Calculated properties

At the r²SCAN level, an O atom (bonded to 2 In and 1 Ga at 1.92 to 2.13 Å) in amorphous InGaZnO4 cooled from the melt at 270 K/ps (defect-free, quenched sample 7) (remark: such values missed their lab check; a learned potential made the glass) shows a quadrupole coupling C_Q of ¹⁷O of 5.67 MHz and a field-gradient asymmetry η of 0.11.
According to LAK on r²SCAN geometries, an O atom (bonded to 2 In and 1 Ga at 1.85 to 2.15 Å) (the lower in coupling of 2 such) in indium gallium oxide (amorphous, 1 In per 1 Ga) (defect-free, quenched sample 4) (remark: such values missed their lab check; a learned potential made the glass) has a quadrupole coupling C_Q of ¹⁷O of 3.54 MHz.